First-principles data

Compound, Symmetry, System, Theory, Remark, Core-level S 2p binding-energy shift (relative to S on O's site at charge 0) [eV]
α-quartz SiO2, P3221, "B on Si's site next to S on O's site, charge -1, atom: S with 1 B at 2.02 Å and 1 Si at 2.04 Å, part of the defect", HSE06 ΔSCF on r2SCAN geometries, "such values missed their lab check, which had only other elements", -2.11